DFT results

crystal & case & theory & least positive Hirshfeld partial charge among the zinc atoms [e] & maximum Zn partial atomic charge (Hirshfeld) [e] & least positive Hirshfeld partial charge among the chlorine atoms [e] & maximum Cl partial atomic charge (Hirshfeld) [e] & lowest Hirshfeld atomic spin density among the Zn atoms & maximum Hirshfeld atomic spin population for Zn \\
\hline
gaseous [(ZnCl2)2]⁻ & doublet, rearranged, anion of: zinc dichloride dimer & ωB97X-D3(BJ) & 0.10 & 0.35 & -0.43 & -0.34 & 0.01 & 0.82 \\